Simulation summary

compound	symmetry	system	method	nearest-neighbor V-N distance (charge state +1) [Å]	off-center distance of the V dopant, charge state +1 [Å]	nearest-neighbor V-N distance (charge state 0) [Å]	off-center distance of the V dopant, charge state 0 [Å]	nearest-neighbor V-N distance (charge state -1) [Å]	off-center distance of the V dopant, charge state -1 [Å]
β-Si3N4	P63/m	vanadium (V, which isn't a vacancy) on Si's site	DFT-HSE06	1.78	0.05	1.82	0.08	1.87	0.14